Computed values

| Crystal | Symmetry | System | Method | Remark | Result |
|---|---|---|---|---|---|
| clean Ru(0001) + 1.3 H/nm² | - | recoil ejection of H from the surface, outermost H atom with 3 H-Ru bonds to the surface, recoil along the outward surface normal, 0.76 nm² cell, 0 K | DFT-r2SCAN | - | mean length of its H-Ru bonds to the surface (before the kick) 1.91 Å; net atomic charge from Bader analysis of the H atom about to be kicked -0.26 e; mean Bader charge on the bonded Ru neighbors before the kick 0.02 e |
| amorphous In-Ga-Zn oxide (In:Ga:Zn = 4:2:3) | - | Ga atom (bonded to 4 O at 1.81 to 1.89 Å), defect-free, quenched sample 4 | r2SCAN with semicore states | such values missed their lab check; a learned potential made the glass | NQCC C_Q for Ga-71 -21.0 MHz |
| single Ta-for-Si substitution in the terminating Si plane of PtSi(011) | - | lattice constants ordered b < a < c, tantalum displaced from the site upon relaxation | r2SCAN+rVV10 on rescaled rev-vdW-DF2 geometries | the same calculation in rev-vdW-DF2 missed its lab check on pure metals; a host atom moved far off its site | E_f(Ta_Si) with respect to solid Ta and Si 2.50 eV; energy of segregation from the corresponding site 5.1 Å deep to this site (negative if favorable) 0.56 eV |
| NiAl (nickel monoaluminide) | Pm-3m, No. 221 | Rh impurity, rich conditions defined by equilibrium with the elemental solids or by vacancy formation energies falling to zero, other intermetallic or compound phases disregarded | optB86b-vdW on r2SCAN geometries | the same calculation in r2SCAN missed its lab check; this route is in doubt | activation energy for Al-vacancy-mediated diffusion at equilibrium under Ni-rich conditions, referenced to the most stable site 3.02 eV; equilibrium activation energy Q for diffusion via Al vacancies in the Al-rich limit, measured from its lowest-energy site 6.21 eV |